Calculated properties

Formula	Space group	Case	Method	Remark	Result
O2 on Cu(111)	-	-	rev-vdW-DF2	this method missed its lab check on binding energies	free energy of adsorption with harmonic vibrational contributions at 200 °C and 10 Pa 0.20 eV; free energy of adsorption with harmonic vibrational contributions at 300 °C and 10 Pa 0.45 eV; free energy of adsorption with harmonic vibrational contributions at 400 °C and 10 Pa 0.69 eV
tetragonal lead titanate	P4mm, #99	W(Ti)	hybrid DFT (HSE06)	a less sure level	0–0 transition energy for hole capture starting from charge state +1 2.33 eV; lattice relaxation energy for hole capture by the +1 charge state 0.84 eV; ⟨ħω⟩ (h⁺ capture, initial q = +1) 87 meV; lower bound on the Huang–Rhys factor S for hole capture in charge state +1 9.7; classical hole capture barrier (q = +1) 0.67 eV; peak photon energy emitted if hole capture by the +1 charge state is radiative 1.50 eV
AlN(0001) with three NH2 and one NH3 per four surface Al atoms	-	reaction N-H* + Hf(MeCp)2Me2 → N-Hf(MeCp)2Me* + CH4 (with that N pulled off the surface in the product's settled form, so that the unit has no bond to the surface; Hf(MeCp)2Me2 = dimethylbis(methylcyclopentadienyl)hafnium), surface cell area 1.00 nm², p = 10 Pa	transition-state theory on optB88-vdW//r2SCAN+rVV10	r2SCAN+rVV10 missed its lab check on sticking probabilities; the polar slab has an unscreened field; the saddle covers only part of the step	activation energy of the reaction from the adsorbed state, from the local Arrhenius slope at 250 °C 2.06 eV; log10 of the first-order rate constant for reaction of the adsorbed species, in s⁻¹, at 250 °C -8.4; base-10 logarithm of the reactive sticking coefficient, 250 °C -17.8
one Mo atom on a free-standing 1H-WSe2 sheet with an O impurity on one Se site of the upper surface	-	-	rev-vdW-DF2 on r2SCAN+rVV10 geometries	not checked against measurements; assumes that the spin changes freely; a lower state that displaces an atom of the sheet isn't counted	through-plane migration barrier across the sheet from the deepest site 1.85 eV
aqueous cleavage of the Sb-O bond of Sb(OH)2-OSb(OH)2 (a cluster model of the native oxide of a III-V compound of Sb) by HF2⁻	-	1 M etchant, 3 more waters treated explicitly, associative channel	ωB97M-V/SMD//B3LYP-D4	this method missed its lab check	gas-phase electronic energy component of the Gibbs free energy of activation at 25 °C -118.5 kJ/mol; implicit solvation contribution to the free energy barrier at 25 °C 94.3 kJ/mol; ΔZPE‡ at 25 °C 0.9 kJ/mol; thermal enthalpy contribution to the Gibbs free energy of activation at 25 °C -2.0 kJ/mol; entropic contribution (−TΔS‡) to the Gibbs free energy of activation at 25 °C 59.8 kJ/mol
Si0.5Ge0.5(100) (2×1) reconstruction with one Cl on each atom of the dimers	-	etch step (*Ge)(*GeCl)(*Si)SiCl + HCl(g) → (*GeCl)(*Si)SiCl2 + *GeH (HCl breaking the Si-Ge back bond), 1.22 nm² surface cell	transition-state theory on HSE06-D3(BJ)//r2SCAN+rVV10	r2SCAN+rVV10 missed its lab check on barriers; one random arrangement of the alloy	log10 of the rate in s⁻¹ at which a free site reacts over the barrier with the gas at 1 Torr, 25 °C -22.3; log10 of the rate in s⁻¹ at which a free site reacts over the barrier with the gas at 1 Torr, 250 °C -11.5; log10 of the rate in s⁻¹ at which a free site reacts over the barrier with the gas at 1 Torr, 600 °C -5.7; log10 of the kinetic constant in s⁻¹ for the adsorbed molecule passing over the barrier at 25 °C -16.0; log10 of the kinetic constant in s⁻¹ for the adsorbed molecule passing over the barrier at 250 °C -4.4
bare Si(100), with buckled dimers (p(2×2))	-	surface Si atom (bonded to H and 3 Si; 0.3 Å below the adsorbate-free surface's top heavy atom) beside reacted CF3COOH (split into C2F3O2 (on Si) and H (on Si)), coverage 0.85 per nm²	r2SCAN ΔSCF on r2SCAN+rVV10 geometries	other products may be lower	E_B(Si 2p3/2) (adsorbate-free surface E_vac = 0, calibrated to one experimental line) 104.34 eV; Si 2p3/2 chemical shift referenced to the substrate's own Si 2p3/2 line 0.09 eV; Si 2p3/2 CLS in the initial-state approximation, relative to the substrate peak -0.17 eV; core-hole screening contribution to the Si 2p3/2 BE shift relative to the substrate signal 0.26 eV
methylated a-SiO2 representing SiOCH, with surface densities of 2.8 nm⁻² for Si-CH3 and 1.4 nm⁻² for OH	-	reaction MoOF4 → MoOF3* + F* (opening one of the surface's Si-O bonds), 1.45 nm² supercell	r2SCAN+rVV10	one patch of a glass that a learned potential made; the slab may have a lower form	newly formed Mo-O bond length in the product 1.87 Å; newly formed F-Si bond length in the product 1.57 Å
diamond-cubic germanium	Fd-3m, #227	Rh(Ge), 1E20 defects/cc, defect charge -1, free-carrier scattering off	HSE06 (partly with r2SCAN force constants) + T-matrix and Boltzmann transport	the same calculation in r2SCAN missed its lab check on dopants that give free carriers; rough, as its electronic state depends on the k-points; rough, as an atom is too loosely held to be harmonic; the force constants are rough	reduction in lattice thermal conductivity at room temperature 69 %; 300 K thermal resistivity rise due to defects 33 m K/kW
a-InGaO (In:Ga = 2:1)	-	In atom (neighbours O at 2.07, 2.10, 2.18, 2.24 and 2.26 Å; nearest metal Ga at 3.08 Å; 3.68 Å from the defect) at interstitial H (charge +1; as a hydroxyl; nearest metals Ga at 2.3 Å, Ga at 2.5 Å, In at 2.7 Å, In at 3.1 Å and In at 3.3 Å)	LAK ΔSCF on r2SCAN geometries	not checked against measurements; a learned potential made the glass; includes a lasting rearrangement of the glass; without the cell's charged background, about 0.2 eV higher per unit of positive charge	XPS chemical shift ΔE_b of the In 3d level relative to its mean in the defect-free film 0.44 eV
reaction between adsorbed cyclopentadienyl and an adsorbed oxygen atom on molybdenum (111) giving cyclo[CCHCHCHCH] and OH (both adsorbed)	-	-	optB88-vdW//rev-vdW-DF2	not checked against measurements	ΔE_rxn (species adsorbed separately) 0.63 eV
lanthanum interstitial in amorphous SiOCN with 11% hydrogen	-	in the +3 charge state, mean over the most stable site of each cell	DFT (r2SCAN)	the glass is a bond-switching model	electrons lost by La according to Bader charge analysis 2.33 e; spin moment of the whole cell (N↑ − N↓) 0 μB